* La2Al3In in Pmm2, +2% biaxial strain in the (001) plane: DFT (r2SCAN) density of states within about 0.2 eV of the Fermi energy 0.493 states/eV per atom
* Si4CGe3 in Amm2: DFT (r2SCAN) (remark: doubtful) density of states within about 0.2 eV of the Fermi energy 0.097 states/eV per atom
* AuAg3In in R3m, -1.5% biaxial strain in the (0001) plane: rSCAN (remark: doubtful) density of states within about 0.2 eV of the Fermi energy 0.316 states/eV per atom
* TiFeO3 in R3c: BLYP (remark: not the ground state; doubtful) density of states within about 0.2 eV of the Fermi energy 0.459 states/eV per atom, near-EF spin polarization -100 %
* Zr6Au2Cu in C2/m, +3.6% shear strain between [010] and [100]: DFT (PBE) density of states within about 0.2 eV of the Fermi energy 0.591 states/eV per atom, ΔE vs. the undeformed cell 4.382 meV per atom, shear stress τ 1.846 GPa
* Mg3Tm in Pm-3m: DFT (LDA) density of states within about 0.2 eV of the Fermi energy 3.483 states/eV per atom, average electron speed at the Fermi level 1.253 10⁵ m/s, near-EF spin polarization -77.80 %, max. atomic spin moment ms 1.242 μ_B
* GaBNP in P3m1, at 2 GPa: r2SCAN+rVV10 density of states within about 0.2 eV of the Fermi energy 0.142 states/eV per atom, average electron speed at the Fermi level 12.12 10⁵ m/s
* RbAu5 in P6/mmm, on the lattice of KAu5: SCAN density of states within about 0.2 eV of the Fermi energy 0.199 states/eV per atom
* HfTi3Si4 in Pm: DFT (LDA) density of states within about 0.2 eV of the Fermi energy 0.281 states/eV per atom
* Ni2FeSi in Fm-3m, on the lattice of Ru2FeSi: DFT (PBE) density of states within about 0.2 eV of the Fermi energy 0.806 states/eV per atom, average electron speed at the Fermi level 3.394 10⁵ m/s, near-EF spin polarization -37.14 %, max. atomic spin moment ms 2.921 μ_B
* Na4CdTl3 in P-4m2, -3% biaxial strain in the (100) plane: r2SCAN+D3(BJ) density of states within about 0.2 eV of the Fermi energy 0.243 states/eV per atom
* VSnSSe3 in Pm: DFT (PBE) density of states within about 0.2 eV of the Fermi energy 0.513 states/eV per atom, near-EF spin polarization 55.55 %, max. atomic spin moment ms 1.007 μ_B
* C3Si5 in P3m1: DFT (LDA) density of states within about 0.2 eV of the Fermi energy 0.249 states/eV per atom
* La2MnAlO6 in P4/mmm, at 10 GPa: DFT (PBEsol) density of states within about 0.2 eV of the Fermi energy 0.239 states/eV per atom, near-EF spin polarization -54.95 %
* HfSeTe in P-6m2, on the lattice of MoSeTe: PBE+D3(BJ) density of states within about 0.2 eV of the Fermi energy 0.688 states/eV per atom
* Ga2AlSbN2As2 in P3m1: DFT (PBE) density of states within about 0.2 eV of the Fermi energy 0.200 states/eV per atom